Calculations on the Zr$_{\mathrm{Hf}}$–Si$_{\mathrm{Hf}}$ pair in monoclinic HfO$_2$ (charge -1, spin 1/2, about C1 symmetry, nucleus: Si with 3 O at 1.67 to 1.70 Å, part of the defect and with the most spin) with DD-PBE0 on HSE06 geometries yield a N↑ − N↓ in the atom's Voronoi cell of 0.607 electrons.